DFT results

aqueous [Cr(C4H5O6)(H2O)4]²⁺, octahedral, quartet, ligand bound by 1 alcohol OH and 1 carboxyl O, protonated at alcohol O, carboxyl O and coordinated alcohol O; ligand, in any protonation state: L-tartrate by B3LYP-D4/C-PCM with 12 explicit outer waters -> mean coordination bond length ⟨Cr–O(carboxyl)⟩ 1.969 Å, d_mean(Cr–OH_alc) 1.996 Å, mean Cr–O(water) bond distance 1.995 Å, count of donated hydrogen bonds to outer-sphere water 9, number of solute–outer water hydrogen bonds with the solute as acceptor 3
Mo (space group Im-3m), step kink (step edge ∥ [-111]) on the (211) surface, for the molybdenum atom having 13 neighbors in a 3.25 Å radius, on the unreconstructed high-index (15 7 10) face with one kink every 8.1 Å and 11.6 Å wide terraces by DFT (PBEsol) -> displacement u_⊥ from the bulk lattice site (normal to the vicinal plane, positive outwards) 0.05 Å, average change from bulk in the lengths of bonds to neighboring atoms -0.8 %, centre of the occupied d band (ε_d − E_F) -2.65 eV
hydroxyl-covered α-Al2O3(1-102) with terminal OH at 4.1/nm² and bridge-bonded OH at 4.1/nm², band of the antisymmetric Si-C stretch of CH3 bonded to Si (mixed with the rock of CH3 bonded to Si; one mode per cell) at the reacting site after the step O-H* + SiMe3(NMe2) → O-SiMe3* + HNMe2, cell area 1.2 nm² by rev-vdW-DF2 (remark: such values missed their lab check in r2SCAN+rVV10; the product may have lower forms) -> harmonic wavenumber 671 cm⁻¹
C in a subsurface interstice of ferromagnetic Co(0001), C coverage of 2.1 atoms/nm², most favorable site at most 2.15 Å beneath the surface by r2SCAN+rVV10 on rescaled rev-vdW-DF2 geometries (remark: the same calculation in rev-vdW-DF2 missed its lab check on pure metals) -> C absorption energy relative to CH4(g) − 2 H2(g) (negative if exothermic) 2.59 eV, energy relative to adsorbed C 0.06 eV
pristine Ge(100) in the p(2×2) buckled-dimer reconstruction after an uptake of 6.3 HF nm⁻², recoil ejection of HF from the surface, single-trajectory MD, 1.415 eV outward-normal recoil of the intact HF, which has no covalent bonds to the surface and F outermost, 1.28 nm² cell, 0 K by r2SCAN molecular dynamics (remark: may be off, as the trajectory didn't conserve energy well) -> magnetic moment summed over the atomic spheres of the HF at 136.3 fs 0.00 μ_B, magnetic moment summed over the atomic spheres of the HF at 163.3 fs 0.00 μ_B, magnetic moment summed over the atomic spheres of the HF at 191.8 fs 0.00 μ_B
Ir_i in amorphous MgAl2O4, charge state 0, ground-state site in each structural model, averaged over models by r2SCAN+rVV10 on r2SCAN geometries (remark: not checked against measurements; a learned potential made the glass) -> solution energy relative to bulk Ir 4.52 eV, solution energy relative to a free Ir atom -3.06 eV
cassiterite (SnO2), nickel atom occupying a tin lattice site (Ni_Sn), charge -1, spin 3/2, about D2h symmetry by r2SCAN on HSE06 geometries (remark: the ground state is unsure) -> net unpaired spin on all nickel atoms combined 2.07 electrons, net unpaired spin on all oxygen atoms combined 0.92 electrons, net unpaired spin on all tin atoms combined 0.01 electrons
tetragonal SrTiO3(001) surface with TiO2 termination, bare to begin with, plus 14.9 adsorbed HF per nm², 1.21 nm² surface cell by r2SCAN+rVV10 (remark: a rebuilt layer, which a real surface needn't reach) -> vacuum-referenced VBM of the slab's upper half -6.55 eV, LUMO level of the upper half of the slab relative to vacuum -4.49 eV
amorphous In-Ga-Zn oxide (In:Ga:Zn = 1:4:1), O atom (bonded to 1 In, 1 Ga and 1 Zn; 3.30 Å from the defect) at an O vacancy (charge 0; the missing O was bonded to 1 In and 2 Ga; nearest metals Ga at 1.8 Å, In at 1.8 Å, Ga at 2.6 Å, Ga at 3.3 Å and Ga at 3.3 Å) by r2SCAN meta-GGA (remark: not checked against measurements; a learned potential made the glass; with the core hole its sign may differ) -> initial-state O 1s core-level binding energy shift relative to the O average in the defect-free film -0.80 eV, initial-state O 1s core-level binding energy shift relative to the same atom in the defect-free structure -0.18 eV
wurtzite BeO (space group P6_3mc), complex formed by a fluorine atom occupying an oxygen lattice site and a lithium atom occupying a beryllium lattice site (F_O–Li_Be), most stable configuration of each charge state by HSE06 hybrid DFT (remark: the pair may not be bound; not checked against measurements) -> relaxation volume ΔV_rel of the -2 charge state, Fermi energy at the valence band edge 14.9 Å3, charge-state -2 relaxation volume, Fermi level pinned to the conduction band edge -1.1 Å3, slope of defect formation energy vs. (001) biaxial tensile strain, charge state -2, Fermi level at VBM -380 meV/%, rate of change of the formation energy with uniaxial-stress tensile strain along [100], q = -2, Fermi energy at the valence band edge, lowest value over orientations -166 meV/%, upper limit over orientations of the formation energy vs. tensile strain slope, uniaxial stress along [100], charge -2, Fermi energy at the valence band edge -98 meV/%
non-polar orthorhombic (Pbcn) ZrO2 with Ba on 6.25% of the cation sites and Ta on 12.5% of the cation sites, stress-free, one quasi-random Zr26Ta4Ba2O64 cell by DFT (PBEsol) (remark: not checked against measurements) -> relative energy with respect to the ferroelectric Pca2_1 phase 17.7 meV per formula unit
m-HfO2, complex formed by a nitrogen atom occupying an oxygen lattice site and a nitrogen atom occupying an oxygen lattice site (N_O–N_O), on O bonded to 3 Hf at 2.08 Å on average and O bonded to 3 Hf at 2.08 Å on average, magnetization 1 μB per cell at charge +1 and 0 μB per cell at charge 0 by DD-r2SCAN (remark: it has rearranged away from the named sites; one charge is never the lowest (negative U); such values missed their lab check) -> lattice relaxation energy in charge state +1, starting from the relaxed structure of charge state 0 1.60 eV, electron–phonon coupling strength (Huang–Rhys factor) in charge state +1, from the geometry of charge state 0 63, effective phonon frequency ħΩ for charge state +1 in the +1/0 configuration coordinate diagram 22 meV, lattice relaxation energy in charge state 0, starting from the relaxed structure of charge state +1 1.22 eV, electron–phonon coupling strength (Huang–Rhys factor) in charge state 0, from the geometry of charge state +1 44, effective phonon frequency ħΩ for charge state 0 in the +1/0 configuration coordinate diagram 23 meV
α-cristobalite SiO2(101) slab bearing 4.9 single silanols (≡Si-OH) per square nanometer of surface, band of the bend of OH bonded to Hf and Si (one mode per cell) at the reacting site after the step O-HfCl3* + H2O2 → O-HfCl2(OOH)* + HCl (earlier: HfCl4 binds at O-H and loses Cl as HCl), cell area 1.6 nm² by DFT (PBEsol) (remark: not checked against measurements; the product may have lower forms; rough, from few k-points) -> integrated IR absorption intensity per cell, summed over both in-plane polarisations 87 km/mol
the aqueous oxidation of the Si-H bond of Si-H at a corner of a ten-atom cage cut from silicon and capped with H, as on a (111) face (a cluster model of silicon) by H2O2 with F⁻, 3 further explicit waters, etchant at 1 mol/L, its parts already together, multistep oxidation by ωB97M-V/SMD//B3LYP-D4 (remark: this method missed its lab check) -> reactant complex (RC) electronic energy relative to infinitely separated reactants -24.6 kJ/mol, electronic energy ΔE of transition state 1 (2 hydrogen transfers and Si–O bond formation) referenced to the free reactants 37.8 kJ/mol, electronic energy of INT (adduct) relative to infinitely separated reactants 25.1 kJ/mol, ZPE-uncorrected electronic energy of TS2 relative to separated reactants, H-O forming, Si-H and O-O breaking plus H transfer 91.0 kJ/mol, electronic energy change from the isolated reactants to the product complex -442.6 kJ/mol
CCHCHCHCCHCHC* on Pt(111) by r2SCAN+rVV10//rev-vdW-DF2 (remark: the same calculation in rev-vdW-DF2 missed its lab check) -> formation energy referenced to gas-phase CH4 and H2 9.02 eV
gas-phase reaction Ru(CO)4(PEt3) → Ru(CO)4 + PEt3 by a collision-limit estimate on r2SCAN-D4//PBE0-D3(BJ) (remark: not checked against measurements) -> upper limit of log10 k∞ (k∞ in s⁻¹) at 200 °C -2.3, upper limit of log10 k∞ (k∞ in s⁻¹) at 300 °C 1.6, upper limit of log10 k∞ (k∞ in s⁻¹) at 400 °C 4.3